DFT results

Cs2AgAlF6 [Fm-3m] was studied in r2SCAN+rVV10, without spin-orbit coupling, averaged at 300 K, over all directions, where its mean hole effective mass m_h* equals 11.09 m0.
tetragonal Cd1 F2 [P4_2/mnm] was studied in r2SCAN+rVV10, averaged at 300 K, where its mean hole effective mass m_h* equals 2.40 m0.
tetragonal O4 Sb1 Sc1 [I4_1md] was studied in r2SCAN+rVV10, averaged at 300 K, where its mean hole effective mass m_h* equals 1.88 m0.
trigonal Cs3 K1 O6 Te2 [P321] was studied in r2SCAN, without spin-orbit coupling, averaged at 300 K, over all directions, where its mean hole effective mass m_h* equals 2.99 m0.
Within r2SCAN+rVV10, without spin-orbit coupling, averaged at 300 K, over all directions, RbKNa2Bi2Si2O7(CO3)2 [P-1] is found to have a mean hole effective mass m_h* of 2.46 m0.
MgZnO2 [Pna21] was studied in r2SCAN+rVV10, averaged at 300 K, where its mean hole effective mass m_h* equals 3.90 m0.
Within r2SCAN+rVV10, without spin-orbit coupling, averaged at 300 K, over all directions, tetragonal Na3 Nb1 Se4 [P-42_1c] is found to have a mean hole effective mass m_h* of 0.95 m0.
Within r2SCAN+rVV10, without spin-orbit coupling, averaged at 300 K, over all directions, CaTe [P63/mmc] is found to have a mean hole effective mass m_h* of 0.39 m0.
Within r2SCAN+rVV10, averaged at 300 K, TiGe2O6 [P42/mnm] is found to have a mean hole effective mass m_h* of 1.58 m0.
Within r2SCAN+rVV10, averaged at 300 K, TlHo2(AsO4)3 [C2/c] is found to have a mean hole effective mass m_h* of 5.48 m0.
monoclinic As1 Ge1 O7 Sb1 [P2_1] was studied in r2SCAN+rVV10, averaged at 300 K, where its mean hole effective mass m_h* equals 5.72 m0.
Ga2S3 [Imm2] was studied in r2SCAN+rVV10, without spin-orbit coupling, averaged at 300 K, over all directions, where its mean hole effective mass m_h* equals 1.21 m0.
Within r2SCAN, without spin-orbit coupling, averaged at 300 K, over all directions, monoclinic Ge11 O48 Sn12 Te1 [P2/m] is found to have a mean hole effective mass m_h* of 2.76 m0.
GaAlAs2O8 [P-1] was studied in r2SCAN+rVV10, averaged at 300 K, where its mean hole effective mass m_h* equals 1.45 m0.
triclinic Al3 Be2 Li3 S10 Zn2 [P1] was studied in r2SCAN, averaged at 300 K, over all directions, where its mean hole effective mass m_h* equals 1.71 m0.
Within r2SCAN, averaged at 300 K, over all directions, hafnon (HfSiO4) is found to have a mean hole effective mass m_h* of 2.41 m0.